Formula & Symmetry & Functional & avg. Bader charge (Ca) [e] & avg. Bader charge (Au) [e] & avg. Bader charge (Ge) [e] \\
\hline
Ca$_3$Au$_8$Ge$_3$ & C2/m & r2SCAN meta-GGA & 1.47 & -0.64 & 0.24 \\